DFT results

r2SCAN, under hydrostatic pressure run on orthorhombic NaTaO3 (space group Pnma) finished: bulk modulus under hydrostatic pressure = 133 GPa